Calculated properties

LaOsSi3 (lanthanum osmium silicide) (space group I4mm) / DFT-PBE / ΔEf -0.64 eV per atom
Zr4AlAs (zirconium aluminum arsenide) (space group I4mm) / DFT-r2SCAN / ΔEf -0.67 eV per atom
murdochite-type MnMg6O8 / r²SCAN+U / ΔEf -2.85 eV per atom
LaNi2ZnSi (lanthanum nickel zinc silicide) (space group I4mm) / DFT-r2SCAN / ΔEf -0.53 eV per atom